We ran PBEsol on Cu at the Σ5 (001) twist grain boundary in fcc Al (one solute atom per 0.80 nm²) (remark: the same calculation in r2SCAN missed its lab check) and found that its E_seg at the most favorable segregation site, relative to a substitutional site in bulk Al (negative if bound) is -0.29 eV.